Crystal  Space group  Functional  Result  experimental value
Be2N3P  #36  DFT (r2SCAN)  vt (polycrystal) 7.760 km/s; ΘD (elastic) 1282 K  -
AgCuFr2S4  #38  DFT (PBEsol)  vt (polycrystal) 0.999 km/s; ΘD (elastic) 101.1 K  -
Al3BP3Sb  #25  SG4  vt (polycrystal) 3.170 km/s; ΘD (elastic) 392.7 K  -
ordered HfPtZn0.75Hg0.25  #2  DFT (PBEsol)  vt (polycrystal) 1.964 km/s; ΘD (elastic) 254.6 K  -
AlGa3O4  C2  DFT (PBEsol)  vt (polycrystal) 3.334 km/s; ΘD (elastic) 467.3 K  -
Br4Cl4Cs3Fr  #38  PET-MAD-S 1.6 (machine-learned potential)  vt (polycrystal) 1.488 km/s; ΘD (elastic) 141.7 K  -
Ni5Au  P4/mmm  DFT (PBEsol)  vt (polycrystal) 2.580 km/s; ΘD (elastic) 381.0 K  -
Al5AsN2P2  #119  HISS  vt (polycrystal) 4.758 km/s; ΘD (elastic) 627.5 K  -
YAlO3  P21/m  DFT (r2SCAN)  vt (polycrystal) 3.890 km/s; ΘD (elastic) 545.9 K  YAlO3 (perovskite structure, Pnma): transverse speed of sound 4.57 km/s (polycrystal)
CsNa2SbSe2S2  Fmm2  PET-OMat-S (machine-learned potential)  vt (polycrystal) 1.507 km/s; ΘD (elastic) 156.4 K  -
PtCu3  Cmmm  DFT (PBEsol)  vt (polycrystal) 2.303 km/s; ΘD (elastic) 332.4 K  -
O4VY  #125  DFT (PBEsol)  vt (polycrystal) 3.304 km/s; ΘD (elastic) 489.5 K  -
Ac4Br4S3Se  #121  DFT (PBEsol)  vt (polycrystal) 1.637 km/s; ΘD (elastic) 173.9 K; harmonic mean of the directional hole effective masses 0.795 m_0  -
As2Ba2O7  #74  DFT (PBEsol)  vt (polycrystal) 3.498 km/s; ΘD (elastic) 492.1 K  -
TiSe  P4/mmm  DFT (r2SCAN)  vt (polycrystal) 3.978 km/s; ΘD (elastic) 513.3 K  -
FrGaS2  #15  DFT (PBEsol)  vt (polycrystal) 1.275 km/s; ΘD (elastic) 134.5 K  -
Mo  #70  DFT (PBEsol)  vt (polycrystal) 2.842 km/s; ΘD (elastic) 381.1 K  Mo (bcc, Im-3m): transverse speed of sound 3497 m/s (polycrystal); Mo (phase not stated): Debye temperature 450 K (mostly from low-temperature calorimetry)
AlRhS6Sc2  #148  DFT (PBEsol)  vt (polycrystal) 3.278 km/s; ΘD (elastic) 412.3 K  -
ZnTlAlSeS2Te  P1  PET-OMat-S (machine-learned potential)  vt (polycrystal) 1.921 km/s; ΘD (elastic) 212.1 K  -
Cu3O6ScY2  #12  MACE-MPA-0 (machine-learned potential)  vt (polycrystal) 2.872 km/s; ΘD (elastic) 390.4 K  -
HfScTi4  #174  hybrid DFT (HSE06)  vt (polycrystal) 3.208 km/s; ΘD (elastic) 396.4 K  -
Au3Cl3Cs3K2Rb  #8  DFT (PBEsol)  vt (polycrystal) 1.158 km/s; ΘD (elastic) 113.9 K  -
MoSi2V  #10  DFT (PBEsol)  vt (polycrystal) 3.584 km/s; ΘD (elastic) 503.3 K  -
Al3As4In3P2  #156  hybrid DFT (HSE06)  vt (polycrystal) 2.912 km/s; ΘD (elastic) 331.3 K  -